Calculations on Nb on the Mg site in chalcopyrite MgGeAs2 (1/10 substitution) with r2SCAN meta-GGA yield an a-axis length of 5.939 Å, a unit-cell edge length c of 11.21 Å, a doped-site bond distance d_avg, averaged over the 4 nearest neighbours of 2.525 Å and a change in cell volume per atom of 0.231 %.

Calculations on the Fe2Co2Ni(100) surface (I4mm, No. 107) (3.7 Å slab) with HSEsol yield a theoretical energy gap of 0.0 eV.